Calculated properties

crystal	system	method	remark	result
surface reaction AlCl3_ads → AlCl2_ads + Cl_ads on Ir(111) with 4.8 × 10¹⁴ cm⁻² of preadsorbed AlCl	lateral cell area: 1.03 nm²	harmonic transition-state theory on r2SCAN+rVV10//rev-vdW-DF2	the same calculation in rev-vdW-DF2 missed its lab check on clean surfaces' barriers; an adsorbed state may be short-lived	log10 of the forward rate constant in s⁻¹ at 200 °C 9.0; log10 of the forward rate constant in s⁻¹ at 300 °C 9.7; log10 of the forward rate constant in s⁻¹ at 400 °C 10.1
bond-breaking step MoOF4* → MoOF3* + F* on aluminum-precovered molybdenum (110), 14.3 Al nm⁻²	lateral cell area: 1.12 nm²	harmonic transition-state theory on RPBE//rev-vdW-DF2	an adsorbed state may be short-lived; it may split as it lands; may be too fast, as any rise to the separated fragments isn't counted	log10 of the forward rate constant in s⁻¹ at 200 °C 11.7; log10 of the forward rate constant in s⁻¹ at 300 °C 11.9; log10 of the forward rate constant in s⁻¹ at 400 °C 12.0
on Ru(10-11), the step Ru(cyclo-CCHCHCHCH)(a) → Ru(a) + cyclo-CCHCHCHCH(a)	-	harmonic transition-state theory on r2SCAN+rVV10//rev-vdW-DF2	the same calculation in rev-vdW-DF2 missed its lab check on barriers; an adsorbate's ring lies on the surface, and has nearly left its metal	log10 of the forward rate constant in s⁻¹ at 200 °C 5.6; log10 of the forward rate constant in s⁻¹ at 300 °C 7.0; log10 of the forward rate constant in s⁻¹ at 400 °C 7.9
splitting of RhH(PF3)4* into RhH(PF3)3* and PF3* on the (111) face of rhodium with preadsorbed hydrogen at 7.6 × 10¹⁴ cm⁻²	lateral cell area: 1.57 nm²	harmonic transition-state theory on rev-vdW-DF2	this method missed its lab check on clean surfaces' barriers; may be too fast, as any rise to the separated fragments isn't counted	log10 of the forward rate constant in s⁻¹ at 200 °C 12.3; log10 of the forward rate constant in s⁻¹ at 300 °C 12.3; log10 of the forward rate constant in s⁻¹ at 400 °C 12.3; log10(reaction probability per collision from the gas) at 300 °C, site blocking by the layer ignored 0.0
surface step Al(C2H5)3* + RuCl2(CO)3* → Al(C2H5)3Cl* + RuCl(CO)3* on the Al/Ru-terminated (110) face of RuAl	-	harmonic transition-state theory on RPBE//rev-vdW-DF2	the barrier may be too low, as DFT didn't follow the whole path	log10 of the forward reaction rate per site in s⁻¹ at unit coverages and 200 °C 2.3; log10 of the forward reaction rate per site in s⁻¹ at unit coverages and 300 °C 4.1; log10 of the forward reaction rate per site in s⁻¹ at unit coverages and 400 °C 5.4
reaction AlH3(N(CH3)3)* → AlH2(N(CH3)3)* + H* on Al-terminated Al3Ta(110) precovered with 17.9 Ta per nm²	lateral cell area: 1.4 nm²	harmonic transition-state theory on rev-vdW-DF2	this method missed its lab check on clean surfaces' barriers; a bond is so stretched that an adsorbate may be little more than its pieces; an adsorbed state may be short-lived; it may split as it lands; no saddle, as the path falls straight to the products; may be too fast, as any rise to the separated fragments isn't counted	log10 of the forward rate constant in s⁻¹ at 200 °C 12.0; log10 of the forward rate constant in s⁻¹ at 300 °C 12.2; log10 of the forward rate constant in s⁻¹ at 400 °C 12.3
the reaction SiH2I2* → SiHI2* + H* on Ru/Si-terminated CsCl-type RuSi(110) precovered with 3.1 PF3 per nm²	0.97 nm² cell	harmonic transition-state theory on RPBE//rev-vdW-DF2	it may split as it lands; the reactant is unbound in this method, so this means little	log10 of the forward rate constant in s⁻¹ at 200 °C 12.0; log10 of the forward rate constant in s⁻¹ at 300 °C 12.2; log10 of the forward rate constant in s⁻¹ at 400 °C 12.3
reaction AlH3(N(CH3)3)* → AlH2(N(CH3)3)* + H* on Al/Ni-terminated NiAl(110) precovered with 2.1 PF3 per nm²	lateral cell area: 0.94 nm²	harmonic transition-state theory on r2SCAN+rVV10//rev-vdW-DF2	the same calculation in rev-vdW-DF2 missed its lab check on clean surfaces' barriers; may be too fast, as any rise to the separated fragments isn't counted	log10 of the forward rate constant in s⁻¹ at 200 °C 12.7; log10 of the forward rate constant in s⁻¹ at 300 °C 12.7; log10 of the forward rate constant in s⁻¹ at 400 °C 12.7; log10(reaction probability per collision from the gas) at 300 °C, site blocking by the layer ignored 0.0
dissociation of adsorbed SiCl4 into SiCl3* and Cl* on Si-terminated CoSi2(111) bearing 0.7 ⁱPr-DAD per nm²	1.49 nm² cell, iPr-dad: 1,4-diisopropyl-1,4-diazabutadiene	harmonic transition-state theory on RPBE//rev-vdW-DF2	may be too fast, as any rise to the separated fragments isn't counted; the reactant is unbound in this method, so this means little	log10 of the forward rate constant in s⁻¹ at 200 °C -2.4; log10 of the forward rate constant in s⁻¹ at 300 °C 0.2; log10 of the forward rate constant in s⁻¹ at 400 °C 2.0